Calculated properties

HSE06 on r²SCAN geometries predicts that an H atom (neighbours Zn at 1.67 Å (which has 3 O), Zn at 1.75 Å (3 O); nearest O at 2.67 and 2.69 Å) at an O vacancy holding one H (charge +1; as H on metal; the missing O was bonded to 5 Zn; nearest metals Zn at 2.1 Å, Zn at 2.1 Å, Zn at 2.4 Å, Zn at 2.4 Å and Zn at 2.8 Å) in amorphous GaZnO_x (Ga/Zn = 1/5) (remark: such values missed their lab check, which had only other elements; a learned potential made the glass) has a ²H NMR quadrupolar coupling parameter C_Q of -0.038 MHz and a quadrupolar asymmetry parameter η_Q of 0.75.
HSE06 on r²SCAN geometries gives an H atom (neighbours Ga at 1.68 Å (which has 2 O), Ga at 1.90 Å (4 O); nearest O at 2.32 and 2.45 Å) at an O vacancy with one H 2.4 Å away (charge -1; as H on metal; the missing O was bonded to 4 Ga; the metals nearest to the vacant site are Ga at 1.2 Å, Ga at 1.5 Å, Ga at 3.2 Å, Ga at 3.4 Å and Ga at 3.4 Å) in am-Ga2O3 (remark: such values missed their lab check, which had only other elements; a learned potential made the glass; metals trap two of the electrons) a ²H NMR quadrupolar coupling parameter C_Q of 0.065 MHz and a quadrupolar asymmetry parameter η_Q of 0.27.
r²SCAN gives an H atom (of a hydroxyl; nearest O at 0.982 and 1.81 Å; its O has Ga at 1.95 Å (which has 4 O), In at 2.23 Å (6 O); H at 2.26 Å) at an O vacancy holding two H (charge +2; as one H on metal and a hydroxyl; the missing O was bonded to 1 In and 2 Ga; nearest metals Ga at 1.8 Å, Ga at 1.9 Å, In at 2.3 Å, Ga at 3.1 Å and Ga at 3.3 Å) in amorphous InGaO_x (In/Ga = 1/5) (remark: such values missed their lab check, which had only other elements; a learned potential made the glass) a ²H NMR quadrupolar coupling parameter C_Q of 0.237 MHz and a quadrupolar asymmetry parameter η_Q of 0.08.
HSE06 on r²SCAN geometries gives an H atom (neighbours Ga at 1.61 Å (which has 3 O), Zn at 2.03 Å (4 O); nearest O at 2.51 and 2.53 Å) at an O vacancy holding one H (charge +1; as H on metal; the missing O was bonded to 2 Ga and 1 Zn; nearest metals Ga at 1.7 Å, Ga at 1.7 Å, Zn at 2.6 Å, Ga at 3.5 Å and Zn at 3.5 Å) in In-Ga-Zn oxide (amorphous, 2:3:1 metal atomic ratio) (remark: such values missed their lab check, which had only other elements; a learned potential made the glass; includes a lasting rearrangement of the glass) a ²H NMR quadrupolar coupling parameter C_Q of 0.068 MHz and a quadrupolar asymmetry parameter η_Q of 0.14.